[PBEsol] adsorbed Co monomer on Cu(100) with a quarter monolayer of Co alloyed into the top layer (remark: a lower site may have been missed; the added element's arrangement is assumed): ΔE_ex (exchange with a surface atom) = -0.268 eV